Simulation summary

## triclinic Li₄TeS₃ (space group P1)
r2SCAN results
average Te nearest-neighbor distance: 2.494 Å

## monoclinic Pb₃ZnSTe₂Se (space group Pm)
HSE06 results
average Te nearest-neighbor distance: 2.760 Å
average Se nearest-neighbor distance: 2.481 Å

## monoclinic KSePTe (space group Cc)
PBEsol results
average Te nearest-neighbor distance: 2.432 Å

## orthorhombic LaGaTeSe (space group Pmc2₁)
HSE06 results
average Te nearest-neighbor distance: 2.894 Å